gaseous Mo(tBu)Cl5 (name: (tert-butyl)pentachloromolybdenum) was studied in ωB97M-V//ωB97X-D3(BJ) (remark: spin-contaminated; lacks the spin-orbit correction), where its Mo 4d character of the excess-electron orbital in the rearranged anion equals 77 %, its Cl 3p character of the excess-electron orbital in the rearranged anion equals 18 %, its part of the additional electron's orbital in the structurally rearranged anion not attributable to the isolated atoms' occupied shells equals 4 % and its r_rms of the excess-electron orbital (rearranged anion) equals 1.6 Å. gaseous Mo(Me-amd)2 (name: bis(N,N'-dimethylacetamidinato)molybdenum) was studied in ωB97M-V//ωB97X-D3(BJ) (remark: the ion is at best metastable), where its Mo 4d character of the excess-electron orbital in the rearranged anion equals 53 %, its N 2p character of the excess-electron orbital in the rearranged anion equals 21 %, its C 2p character of the excess-electron orbital in the rearranged anion equals 12 %, its Mo 5s character of the excess-electron orbital in the rearranged anion equals 7 %, its H 1s character of the excess-electron orbital in the rearranged anion equals 4 % and its r_rms of the excess-electron orbital (rearranged anion) equals 1.9 Å.